First-principles data

crystal, symmetry, functional, reflectivity (450 nm) [%], reflectivity (550 nm) [%], reflectivity (633 nm) [%], reflectivity (650 nm) [%]
BiNi6La12, Im-3, r2SCAN, 50, 52, 54, 54
CuPtPdSb, F-43m, r2SCAN, 48, 49, 40, 38
ZnPd4Sr2Sb3, P-4m2, r2SCAN, 38, 55, 56, 56
NiMg2, I4/mcm, r2SCAN, 65, 53, 60, 60
HfYCa2P4, P2/m, r2SCAN, 31, 35, 35, 36
Bi3Pd4CaBa2, P-4m2, r2SCAN+rVV10, 40, 37, 49, 49
Cu4PdCa2As3, P-4m2, r2SCAN, 37, 49, 47, 46
Ga3Pt4La2P, P-4m2, r2SCAN, 46, 45, 53, 56
NiCr2V3, P4/mmm, r2SCAN, 60, 54, 54, 54
Nb3CTe3, P21/m, r2SCAN, 42, 46, 46, 46
SnAu11Ca, C2/m, r2SCAN, 52, 68, 74, 75
Co2Pd, I4/mmm, r2SCAN, 63, 73, 75, 75
Al2Cu4MnTi, P4/mmm, r2SCAN, 48, 45, 47, 48
La3Zn9Al2, Immm, r2SCAN, 65, 65, 62, 61
ZnCoLa2N, P4/mmm, r2SCAN, 53, 56, 55, 55
Cu12Al3Si, P4/mmm, r2SCAN, 51, 50, 72, 74
AlZn9Ag2, P4/mmm, r2SCAN, 76, 85, 89, 90
In2AgY, I4/mmm, r2SCAN, 63, 62, 61, 61
Cu2Sb2Se5, C2/m, r2SCAN+rVV10, 41, 41, 37, 36
MnMo5, Cmmm, r2SCAN, 56, 61, 64, 65
PbPd2Er2, P4/mbm, r2SCAN, 52, 51, 53, 53
Al2V5C3, R-3m, r2SCAN, 49, 45, 47, 47
Pt4Zn, I4/m, r2SCAN, 67, 69, 68, 68
YCoRu2C, P4/mmm, r2SCAN, 49, 50, 50, 50